r2SCAN meta-GGA run on orthorhombic Ca₂NiRhSn₄ (space group No. 38) finished: Ni 3d PDOS per atom integrated over occupied states = 9.0, E_F-referenced center of mass of the occupied Ni 3d partial DOS = -1.90 eV, Rh 4d PDOS per atom integrated over occupied states = 8.6, E_F-referenced center of mass of the occupied Rh 4d partial DOS = -2.55 eV, Sn 5s PDOS per atom integrated over occupied states = 1.5, E_F-referenced center of mass of the occupied Sn 5s partial DOS = -7.64 eV
r2SCAN+rVV10 run on triclinic C₁₂H₁₄N₂O₄Zn (space group No. 2) finished: N 2p PDOS per atom integrated over occupied states = 3.2, occupied N 2p band center relative to the valence band maximum = -4.93 eV, H 1s PDOS per atom integrated over occupied states = 0.6, occupied H 1s band center relative to the valence band maximum = -5.65 eV, Zn 3d PDOS per atom integrated over occupied states = 9.9, occupied Zn 3d band center relative to the valence band maximum = -5.27 eV
r2SCAN meta-GGA run on tetragonal Ca₂Ni₇GaP₃ (space group No. 119) finished: Ni 3d PDOS per atom integrated over occupied states = 8.9, E_F-referenced center of mass of the occupied Ni 3d partial DOS = -1.99 eV, Ga 4s PDOS per atom integrated over occupied states = 1.3, E_F-referenced center of mass of the occupied Ga 4s partial DOS = -7.74 eV, Ga 4p PDOS per atom integrated over occupied states = 2.7, E_F-referenced center of mass of the occupied Ga 4p partial DOS = -4.10 eV
r2SCAN meta-GGA run on orthorhombic V₆CrNi (space group No. 65) finished: V 3d PDOS per atom integrated over occupied states = 4.0, E_F-referenced center of mass of the occupied V 3d partial DOS = -1.61 eV, Cr 3d PDOS per atom integrated over occupied states = 5.3, E_F-referenced center of mass of the occupied Cr 3d partial DOS = -1.65 eV, Ni 3d PDOS per atom integrated over occupied states = 8.7, E_F-referenced center of mass of the occupied Ni 3d partial DOS = -2.78 eV
r2SCAN meta-GGA run on hexagonal Ni₂SnSb (space group No. 187) finished: Sb 5s PDOS per atom integrated over occupied states = 1.7, E_F-referenced center of mass of the occupied Sb 5s partial DOS = -9.91 eV, Sb 5p PDOS per atom integrated over occupied states = 3.5, E_F-referenced center of mass of the occupied Sb 5p partial DOS = -3.90 eV
r2SCAN+U run on triclinic Co₃W(PO₄)₆ (space group No. 1) finished: Co 3d PDOS per atom integrated over occupied states = 6.7, E_F-referenced center of mass of the occupied Co 3d partial DOS = -5.01 eV, W 5d PDOS per atom integrated over occupied states = 3.0, E_F-referenced center of mass of the occupied W 5d partial DOS = -5.73 eV, P 3p PDOS per atom integrated over occupied states = 1.0, E_F-referenced center of mass of the occupied P 3p partial DOS = -5.22 eV
r2SCAN+rVV10 run on triclinic CuAlCOCl₄ (space group No. 2) finished: O 2p PDOS per atom integrated over occupied states = 4.3, occupied O 2p band center relative to the valence band maximum = -6.28 eV, Cl 3p PDOS per atom integrated over occupied states = 5.5, occupied Cl 3p band center relative to the valence band maximum = -2.85 eV
r2SCAN meta-GGA run on CrNi6Zn (space group P4/mmm) finished: Cr 3d PDOS per atom integrated over occupied states = 5.1, E_F-referenced center of mass of the occupied Cr 3d partial DOS = -2.63 eV, Ni 3d PDOS per atom integrated over occupied states = 8.9, E_F-referenced center of mass of the occupied Ni 3d partial DOS = -2.10 eV, Zn 3d PDOS per atom integrated over occupied states = 10, E_F-referenced center of mass of the occupied Zn 3d partial DOS = -7.38 eV
r2SCAN meta-GGA run on La2Pd4BiAs3 (space group P-4m2) finished: Bi 6s PDOS per atom integrated over occupied states = 1.7, E_F-referenced center of mass of the occupied Bi 6s partial DOS = -11.30 eV, Bi 6p PDOS per atom integrated over occupied states = 3.1, E_F-referenced center of mass of the occupied Bi 6p partial DOS = -3.76 eV, As 4s PDOS per atom integrated over occupied states = 1.6, E_F-referenced center of mass of the occupied As 4s partial DOS = -11.37 eV
r2SCAN meta-GGA run on orthorhombic Y₃In₁₁ (space group No. 71) finished: Y 4d PDOS per atom integrated over occupied states = 2.1, E_F-referenced center of mass of the occupied Y 4d partial DOS = -2.11 eV, In 5s PDOS per atom integrated over occupied states = 1.1, E_F-referenced center of mass of the occupied In 5s partial DOS = -5.74 eV, In 5p PDOS per atom integrated over occupied states = 2.0, E_F-referenced center of mass of the occupied In 5p partial DOS = -3.51 eV
r2SCAN meta-GGA run on trigonal K₂Hf(PO₄)₂ (space group No. 147) finished: O 2p PDOS per atom integrated over occupied states = 5.1, occupied O 2p band center relative to the valence band maximum = -2.36 eV
r2SCAN meta-GGA run on monoclinic CsRbHfO₃ (space group No. 15) finished: Cs 5p PDOS per atom integrated over occupied states = 5.9, occupied Cs 5p band center relative to the valence band maximum = -7.59 eV, Rb 4p PDOS per atom integrated over occupied states = 6.0, occupied Rb 4p band center relative to the valence band maximum = -9.39 eV, Hf 5d PDOS per atom integrated over occupied states = 1.9, occupied Hf 5d band center relative to the valence band maximum = -2.12 eV
r2SCAN meta-GGA run on cubic BaNiGe (space group No. 198) finished: Ge 4p PDOS per atom integrated over occupied states = 3.6, E_F-referenced center of mass of the occupied Ge 4p partial DOS = -2.30 eV
r2SCAN+rVV10 run on Tl3AmSe3 (space group P21/m) finished: Tl 6s PDOS per atom integrated over occupied states = 1.8, E_F-referenced center of mass of the occupied Tl 6s partial DOS = -4.97 eV, Tl 6p PDOS per atom integrated over occupied states = 1.0, Am 6d PDOS per atom integrated over occupied states = 2.0, Am 5f PDOS per atom integrated over occupied states = 6.5, E_F-referenced center of mass of the occupied Am 5f partial DOS = -0.77 eV
r2SCAN meta-GGA run on Cu13Ge3MoS16 (space group P-43n) finished: Cu 3d PDOS per atom integrated over occupied states = 9.7, E_F-referenced center of mass of the occupied Cu 3d partial DOS = -2.29 eV, Ge 4s PDOS per atom integrated over occupied states = 1.3, E_F-referenced center of mass of the occupied Ge 4s partial DOS = -10.60 eV, Ge 4p PDOS per atom integrated over occupied states = 2.2, Mo 4d PDOS per atom integrated over occupied states = 5.3
r2SCAN+rVV10 run on monoclinic BaAgAsSe₃ (space group No. 12) finished: As 4p PDOS per atom integrated over occupied states = 3.0, Se 4p PDOS per atom integrated over occupied states = 4.8, occupied Se 4p band center relative to the valence band maximum = -2.58 eV
r2SCAN meta-GGA run on orthorhombic ScMg₅In₆ (space group No. 71) finished: Sc 3d PDOS per atom integrated over occupied states = 2.0, E_F-referenced center of mass of the occupied Sc 3d partial DOS = -1.53 eV, In 5s PDOS per atom integrated over occupied states = 1.4, E_F-referenced center of mass of the occupied In 5s partial DOS = -5.57 eV, In 5p PDOS per atom integrated over occupied states = 2.7, E_F-referenced center of mass of the occupied In 5p partial DOS = -2.93 eV
r2SCAN meta-GGA run on orthorhombic PdAg₃Zn₄ (space group No. 53) finished: Pd 4d PDOS per atom integrated over occupied states = 9.6, E_F-referenced center of mass of the occupied Pd 4d partial DOS = -2.92 eV, Ag 4d PDOS per atom integrated over occupied states = 9.9, E_F-referenced center of mass of the occupied Ag 4d partial DOS = -5.31 eV, Zn 3d PDOS per atom integrated over occupied states = 10, E_F-referenced center of mass of the occupied Zn 3d partial DOS = -7.75 eV
r2SCAN+rVV10 run on Ba3GdLuS6 (space group R-3c) finished: Lu 4f PDOS per atom integrated over occupied states = 14, occupied Lu 4f band center relative to the valence band maximum = -3.25 eV, S 3p PDOS per atom integrated over occupied states = 5.1, occupied S 3p band center relative to the valence band maximum = -1.46 eV
r2SCAN meta-GGA run on La2Pd4InSn3 (space group P-4m2) finished: Sn 5p PDOS per atom integrated over occupied states = 2.7, E_F-referenced center of mass of the occupied Sn 5p partial DOS = -2.74 eV
r2SCAN meta-GGA run on monoclinic Cs₂SrCeO₄ (space group No. 10) finished: Cs 5p PDOS per atom integrated over occupied states = 5.9, occupied Cs 5p band center relative to the valence band maximum = -8.06 eV, Ce 5d PDOS per atom integrated over occupied states = 1.5, occupied Ce 5d band center relative to the valence band maximum = -1.72 eV, Ce 4f PDOS per atom integrated over occupied states = 0.9, occupied Ce 4f band center relative to the valence band maximum = -0.64 eV
r2SCAN meta-GGA run on monoclinic MgZn₁₁Ga (space group No. 12) finished: Zn 3d PDOS per atom integrated over occupied states = 10, E_F-referenced center of mass of the occupied Zn 3d partial DOS = -7.99 eV, Ga 4s PDOS per atom integrated over occupied states = 1.6, E_F-referenced center of mass of the occupied Ga 4s partial DOS = -7.32 eV, Ga 4p PDOS per atom integrated over occupied states = 3.7, E_F-referenced center of mass of the occupied Ga 4p partial DOS = -4.29 eV
r2SCAN meta-GGA run on hexagonal potassium octafluorotantalate(V) (space group No. 186) finished: K 3p PDOS per atom integrated over occupied states = 6.0, occupied K 3p band center relative to the valence band maximum = -10.70 eV, Ta 5d PDOS per atom integrated over occupied states = 2.0, occupied Ta 5d band center relative to the valence band maximum = -5.39 eV, F 2p PDOS per atom integrated over occupied states = 5.6, occupied F 2p band center relative to the valence band maximum = -3.37 eV
r2SCAN meta-GGA run on K3Tl3SnO8 (space group R-3m) finished: K 3p PDOS per atom integrated over occupied states = 5.9, occupied K 3p band center relative to the valence band maximum = -12.13 eV, Tl 6s PDOS per atom integrated over occupied states = 0.8, occupied Tl 6s band center relative to the valence band maximum = -4.91 eV, Tl 6p PDOS per atom integrated over occupied states = 0.7, occupied Tl 6p band center relative to the valence band maximum = -2.48 eV
r2SCAN meta-GGA run on tetragonal La₂Pd₄ZnSi₃ (space group No. 115) finished: La 5d PDOS per atom integrated over occupied states = 2.2, E_F-referenced center of mass of the occupied La 5d partial DOS = -2.57 eV, La 4f PDOS per atom integrated over occupied states = 0.2, E_F-referenced center of mass of the occupied La 4f partial DOS = -2.07 eV, Pd 4d PDOS per atom integrated over occupied states = 9.2, E_F-referenced center of mass of the occupied Pd 4d partial DOS = -3.77 eV
r2SCAN meta-GGA run on tetragonal ScW₂Al₄ (space group No. 139) finished: Sc 3d PDOS per atom integrated over occupied states = 1.9, E_F-referenced center of mass of the occupied Sc 3d partial DOS = -1.96 eV, W 5d PDOS per atom integrated over occupied states = 5.2, E_F-referenced center of mass of the occupied W 5d partial DOS = -2.56 eV, Al 3p PDOS per atom integrated over occupied states = 2.3, E_F-referenced center of mass of the occupied Al 3p partial DOS = -3.61 eV
r2SCAN meta-GGA run on monoclinic IrPt₅Zn₆ (space group No. 10) finished: Ir 5d PDOS per atom integrated over occupied states = 8.5, E_F-referenced center of mass of the occupied Ir 5d partial DOS = -2.24 eV, Pt 5d PDOS per atom integrated over occupied states = 9.3, E_F-referenced center of mass of the occupied Pt 5d partial DOS = -3.31 eV, Zn 3d PDOS per atom integrated over occupied states = 10, E_F-referenced center of mass of the occupied Zn 3d partial DOS = -7.26 eV
r2SCAN meta-GGA run on rhombohedral BaNiRhZn (space group No. 160) finished: Ba 5p PDOS per atom integrated over occupied states = 6.0, E_F-referenced center of mass of the occupied Ba 5p partial DOS = -13.86 eV, Ni 3d PDOS per atom integrated over occupied states = 9.0, E_F-referenced center of mass of the occupied Ni 3d partial DOS = -1.65 eV, Rh 4d PDOS per atom integrated over occupied states = 8.8, E_F-referenced center of mass of the occupied Rh 4d partial DOS = -2.30 eV
r2SCAN meta-GGA run on monoclinic Zr₃Pd₂Ga₄ (space group No. 12) finished: Ga 4p PDOS per atom integrated over occupied states = 2.3, E_F-referenced center of mass of the occupied Ga 4p partial DOS = -3.07 eV
r2SCAN meta-GGA run on Co3NiGa4 (space group P4/mmm) finished: Ga 4p PDOS per atom integrated over occupied states = 2.4, E_F-referenced center of mass of the occupied Ga 4p partial DOS = -4.75 eV
r2SCAN meta-GGA run on Yb2Au3In5 (space group Cmc21) finished: Yb 5d PDOS per atom integrated over occupied states = 1.9, E_F-referenced center of mass of the occupied Yb 5d partial DOS = -3.51 eV, Yb 4f PDOS per atom integrated over occupied states = 13.8, E_F-referenced center of mass of the occupied Yb 4f partial DOS = -0.30 eV, Au 5d PDOS per atom integrated over occupied states = 9.5, E_F-referenced center of mass of the occupied Au 5d partial DOS = -5.17 eV
r2SCAN meta-GGA run on orthorhombic SrTa₂F₁₁ (space group No. 72) finished: Ta 5d PDOS per atom integrated over occupied states = 2.2, E_F-referenced center of mass of the occupied Ta 5d partial DOS = -8.12 eV, F 2p PDOS per atom integrated over occupied states = 5.6, E_F-referenced center of mass of the occupied F 2p partial DOS = -7.63 eV